Within r2SCAN meta-GGA, Zn2K3F7 (No. 139) (remark: without LO-TO splitting) is found to have a highest Γ-point phonon frequency of 438 cm^-1.
HgZn2BeTe4 (No. 111) was studied in r2SCAN+SOC, where its mean atomic volume equals 28.5 Å3/atom.
Within MACE-MPA-0+D3(BJ) (machine-learned potential), InNbS4 (P2/c) is found to have a ΔE_f of -0.72 eV/atom.
Within RS-DDH, orthorhombic tridymite (SiO2) (C2221) (at 4.5 GPa) is found to have a calculated bandgap of 10.23 eV. Experimentally, SiO2 (quartz, P3121) at ambient pressure has a band gap of 9.0 eV (approximate).
Within non-SCC DFTB (tight binding), 15R-silicon carbide (biaxially strained by +1.6% in the (11-20) plane) is found to have a lowest ω_opt(Γ) (< 0 if imaginary) of 164.2 cm^-1.
molybdenum monocarbide (No. 63) (P = 4 GPa) was studied in DFT (PBEsol), where its mean atomic volume equals 10.6 Å3/atom.
chalcopyrite CdSnP2 (I-42d) was studied in r2SCAN meta-GGA, where its lowest ω_opt(Γ) (< 0 if imaginary) equals 59.72 cm^-1, its κ_l,avg (300 K) equals 18.08 W/m-K, its lattice contribution to the thermal conductivity normal to the c axis at room temperature equals 17.80 W/m-K, its κ_L along the c axis at room temperature equals 18.64 W/m-K and its mean κ_lat of the monoisotopic crystal at room temperature equals 19.01 W/m-K. Measurements on CdSnP2 (I-42d) find a thermal conductivity of 14 W/(m K) (chalcopyrite, 300 K).
LuZnGa2 (P4/mmm) was studied in DFT (PBEsol), where its Debye temperature (elastic) equals 326.9 K.
Within r2SCAN meta-GGA, AlGaS3 (No. 9) (+1.5% axial strain in the [001] direction) is found to have a distance from S to its farthest first-shell neighbor of 2.337 Å and an average lateral strain of -0.389 %.
Ga2InP2Sb (No. 44) (-1.5% axial strain in the [010] direction) was studied in HSE06 hybrid DFT, where its calculated bandgap equals 0.88 eV.
Zn2Mg2S3Se (No. 156) (+2% axial strain in the [11-20] direction) was studied in r2SCAN meta-GGA, where its strain energy equals 1.848 meV/atom and its uniaxial stress (tension positive) equals 1.336 GPa.
NbHf3C4 (No. 65) was studied in HSE06 hybrid DFT, where its Debye temperature (elastic) equals 616.9 K.